Compound	Functional	Remark	Result
film of cubic SrSe(100) on cubic Mg$_{2}$Ge(110)	r2SCAN+rVV10	-	work per unit area to separate the interface into two free surfaces 0.872 J/m2; shortest nearest-neighbor distance across the interface 2.83 Å; dipole potential step across the interface -1.74 eV
P63/mmc Sr(10-11) on P4/mbm Nb3Si2(100), fit 3	r2SCAN+rVV10	-	work per unit area to separate the interface into two free surfaces 1.77 J/m2; shortest nearest-neighbor distance across the interface 3.02 Å; contact potential difference Φ(Sr) − Φ(Nb$_{3}$Si$_{2}$) -0.818 eV
Fm-3m CaF2(111) on F-43m ZnS(111)A, fit 2	r2SCAN+rVV10	-	work per unit area to separate the interface into two free surfaces 0.692 J/m2; shortest nearest-neighbor distance across the interface 2.15 Å; dipole potential step across the interface -0.810 eV
film of B1 NaI(100) on cubic PbS(100)	r2SCAN+rVV10	-	work per unit area to separate the interface into two free surfaces 0.272 J/m2; shortest nearest-neighbor distance across the interface 3.02 Å; dipole potential step across the interface 0.0941 eV
film of Au(001) on C-terminated tungsten carbide-type WC(0001)	r2SCAN+rVV10	-	reversible work per unit area to separate the interface into two free surfaces 2.70 J/m2; min(W$_{sep}$, 2γ_metal) 2.70 J/m2; interlayer distance at the interface 1.64 Å
Fm-3m NaBr(100) on I4/mmm Na2HgO2(001)	r2SCAN+rVV10	-	work per unit area to separate the interface into two free surfaces 0.243 J/m2; shortest nearest-neighbor distance across the interface 2.33 Å; dipole potential step across the interface 0.792 eV
Fm-3m LaSe(100) on P6/mmm TiB2(10-12)	r2SCAN+rVV10	-	work per unit area to separate the interface into two free surfaces 2.44 J/m2; shortest nearest-neighbor distance across the interface 2.69 Å; contact potential difference Φ(LaSe) − Φ(TiB$_{2}$) -1.21 eV
film of cubic NaCl(100) on stannite Cu$_{2}$CdGeTe$_{4}$(001)	r2SCAN+rVV10	-	work per unit area to separate the interface into two free surfaces 0.230 J/m2; shortest nearest-neighbor distance across the interface 2.42 Å; dipole potential step across the interface -0.372 eV
film of rutile RuO$_{2}$(100) on tetragonal ZnF$_{2}$(100), coincidence cell 4	r2SCAN+rVV10	this method failed a lab check: work of separation	work per unit area to separate the interface into two free surfaces 2.26 J/m2
P63/mmc BN(0001) on R-3c Ga2O3(0001)	r2SCAN+rVV10	-	work per unit area to separate the interface into two free surfaces 0.552 J/m2; shortest nearest-neighbor distance across the interface 2.53 Å; dipole potential step across the interface -1.44 eV
film of orthorhombic CaSO$_{4}$(001) on cubic SiGe(110)	r2SCAN+rVV10	-	work per unit area to separate the interface into two free surfaces 0.181 J/m2; shortest nearest-neighbor distance across the interface 1.96 Å; dipole potential step across the interface -0.720 eV
film of CsCl-type NdCd(111) on tetragonal ZnF$_{2}$(101), coincidence cell 2	r2SCAN+rVV10	this method failed a lab check: work of separation	work per unit area to separate the interface into two free surfaces 3.09 J/m2